{"formula": "the reaction CH3F* → CH3* + F* on Si-terminated HfSi(210) (axes b < c < a)", "xc": "rev-vdW-DF2", "remark": "a structure isn't fully relaxed", "TS C···F distance (bond cleavage) [Å]": 2.01, "modulus of the imaginary harmonic frequency of the transition structure on a rigid slab [cm-1]": 271, "total net Bader charge of the adsorbed species in the TS geometry [e]": -0.45, "ZPE correction to the forward barrier [eV]": -0.13}